Simulation summary

r2SCAN with the coupling to phonons gives TiBi2 [Fddd, orthorhombic] a Sommerfeld constant γ from r2SCAN of 3.83 mJ/(mol K²).